crystal  space group  method  enthalpy of formation [eV per atom]  measured
KNaEuNbO5  P4/nmm  DFT-r2SCAN  -2.76  -
Sr₂GdMoO₆  P2₁/c, no. 14  r2SCAN+U  -3.03  -
lithium indium tungstate  C2/c, no. 15  DFT-r2SCAN  -2.29  -
CuInTeS  Cc, no. 9  r2SCAN+rVV10  -0.46  -
magnesium metavanadate  C2/c, no. 15  DFT-r2SCAN  -2.68  MgV2O6 (C2/m): formation enthalpy -2202 kJ/mol, or -2.536 eV/atom (298 K)
LaSnSbO₆  P312, no. 149  DFT-r2SCAN  -2.35  -
SrLaCuGaO₅  Cm, no. 8  DFT-r2SCAN  -2.50  -
La6Al2GeS14  P3  DFT-r2SCAN  -2.02  -
Pa₃P₄  I4̄3d, no. 220  DFT-r2SCAN  -1.36  -
Tl2Co(H2P2O7)2·2H2O  P-1  r2SCAN+U  -1.77  -
InGa₂AlO₆  C2/c, no. 15  DFT-r2SCAN  -2.30  -
Mn₂Ge₃O₈  C2/m, no. 12  r2SCAN+U  -1.97  -